Computed values

compound, case, theory, remark, result
lateral Zn transport along the coincidence interface of the (111) face of Cu with the Si-terminated (111) face of 3C-SiC, "13:9 lattice match, 13.9° rotation, strains of -1.4% and -1.4% in SiC", RPBE, the same calculation in r2SCAN missed its lab check; an idealized interface, "segregation energy from the Cu lattice interior, most stable bulk site as reference (negative = stable segregation) -0.02 eV"
amorphous Ga-Zn oxide (Ga:Zn = 1:2), "O vacancy holding one H (charge 0; as H on metal; the missing O was bonded to 1 Ga and 2 Zn; nearest metals Zn at 1.2 Å, Ga at 1.7 Å, Zn at 2.5 Å, Zn at 3.3 Å and Ga at 3.4 Å)", HSE06 on r²SCAN geometries, not checked against measurements; a learned potential made the glass; it may ionize in a larger cell; this form is never the stable one in HSE06, "second-moment width √M2 of the full In, Ga and H ESR hyperfine envelope 75.8 mT; overall ESR hyperfine broadening from In, Ga and H nuclei (standard deviation σ, single dominant nucleus excluded) 3.6 mT; PR_spin (fraction of cell, ≈160 atoms) 0.041"
reaction Si2Cl6* → 2 SiCl3* on Ni/Si-terminated NiSi(111) precovered with 1.9 (Cp) per nm², A = 1.54 nm², r²SCAN+rVV10//rev-vdW-DF2, "the same calculation in rev-vdW-DF2 missed its lab check on clean surfaces' barriers; the barrier may be too low, as DFT didn't follow the whole path; DFT didn't follow the whole path", "apparent activation barrier, referenced to the gas-phase reactant 0.04 eV"
amorphous indium zinc oxide with an atomic In:Zn ratio of 1:1, "O atom (neighbours Zn at 1.84 Å (which has 4 O), Zn at 1.90 Å (4 O), In at 2.09 Å (5 O)), no defects, quench #5, broadening = 1 eV, energy calibrated to expt. ZnO peak", LAK with a full core hole on r²SCAN geometries, such values missed their lab check; a learned potential made the glass, O K-edge absorption onset at a cross section of 0.25 Mb 531.18 eV; intensity-weighted mean energy of the O K-edge absorption (528–548 eV) 538.39 eV; energy position of peak 1 of 4 in the O K-edge X-ray absorption near-edge structure 533.5 eV; photon energy of O K-edge absorption peak 2 of 4 537.2 eV; energy of the 3rd of 4 peaks in the O K-edge XAS spectrum 541.2 eV; oxygen K-edge absorption peak energy (4th of 4 peaks) 546.3 eV
"amorphous mixed oxide of indium, gallium and zinc in the atomic proportions 4:1:1", "In atom (with a share of the trapped electrons; neighbours O at 2.10, 2.17, 2.24 and 2.29 Å; nearest metal In at 2.92 Å; 1.67 Å from the defect) at an O vacancy with one H 4.1 Å away (charge -1; as H on metal; the missing O was bonded to 3 In and 1 Ga; the metals nearest to the vacant site are In at 1.6 Å, In at 1.7 Å, In at 2.5 Å, In at 3.3 Å and In at 3.4 Å)", HSE06 on r²SCAN geometries, "such values missed their lab check, which had only other elements; a learned potential made the glass; it may ionize in a larger cell; metals trap two of the electrons, and in HSE06 such forms are almost never as stable as charge +1; the sign means little, as η is near 1", quadrupole coupling constant C_Q of ¹¹⁵In 263 MHz; ηQ 0.98
the reaction Al(CH3)2ClI* + Cu* → Al(CH3)ClI* + Cu(CH3)* on Al/Cu-terminated θ-CuAl2(101), -, optB88-vdW//rev-vdW-DF2, this method puts whole depositions too far uphill, reaction energy with each species adsorbed separately -0.01 eV
m-zirconium oxide, "tin-for-zirconium substitution (SnZr), charge -1, spin 1/2, about C1 symmetry, nucleus: Zr with 7 O at 2.07 to 2.27 Å, 3.52 Å from the atom with the most spin", HSE, this charge is never the stable one; the isotropic part is numerically unsure by about 3 MHz; the isotropic part lacks core polarization, ⁹¹Zr isotropic hyperfine coupling constant 4.02 MHz
ZnO (zinc(II) oxide), "copper-for-zinc substitution complexed with a lithium-for-zinc substitution (CuZn–LiZn), charge 0, spin 1, about Cs symmetry, nucleus: Cu with 4 O at 1.85 to 1.92 Å, part of the defect and with the most spin", HSE, not checked against measurements, ⁶³Cu quadrupole coupling constant CQ 58.3 MHz; quadrupolar asymmetry parameter ηQ 0.67